DFT results

With r2SCAN, we obtain for lithium cadmium palladium oxide (Li<sub>2</sub>CdPd<sub>2</sub>O<sub>4</sub>) [#12] a total magnetic moment per atom of 0.00 μ_B/atom.

Calculations on lead beryllium oxide (Pb<sub>2</sub>BeO<sub>3</sub>) [#155] with r2SCAN yield a total magnetic moment per atom of 0.00 μ_B/atom.

With r2SCAN+rVV10, we obtain for double perovskite Cs<sub>2</sub>NaScBr<sub>6</sub> a total magnetic moment per atom of 0.00 μ_B/atom.

Calculations on nickel gallium antimonide (NiGaSb) [#216] with r2SCAN yield a total magnetic moment per atom of 0.00 μ_B/atom.

With r2SCAN, we obtain for holmium zirconium nitride (HoZrN<sub>2</sub>) [#166] (remark: 4f moments left out) a total magnetic moment per atom of 0.00 μ_B/atom.

Calculations on V<sub>2</sub>O<sub>5</sub> (divanadium pentoxide) [#26] with r2SCAN yield a total magnetic moment per atom of 0.00 μ_B/atom.

Calculations on molybdenum nickel aluminum boride (Mo<sub>4</sub>Ni<sub>3</sub>Al<sub>5</sub>B<sub>4</sub>) [#47] with PBEsol yield a total magnetic moment per atom of 0.00 μ_B/atom.

Calculations on NbZn2Ga [I4/mmm] with r2SCAN yield a total magnetic moment per atom of 0.00 μ_B/atom.